Simulation summary

With vdW-DF2, we obtain for the (001) surface of ZrMoGe (Pnma) (12.4 Å film) an electronic DOS in a window of about ±0.2 eV centered on the Fermi energy of 0.609 states/eV per atom.